DFT results

## Cu2Ni2PdSc [Imm2]
HSEsol results
theoretical band gap: 0.00 eV

## Ge2PtSiSr [I4mm]
DFT-LDA results
formation energy from the elements: -0.71 eV atom⁻¹

## BiGaGe [R-3m]
GGA-PBEsol results
remark: without LO-TO splitting
ω_max(Γ): 236 cm^-1

## CoPdNi4 [Cmmm], +0.75% biaxial strain in the (001) plane
EAM (force field) results
minimum optical phonon frequency ω_min at the Γ point (imaginary modes negative): 140.1 cm^-1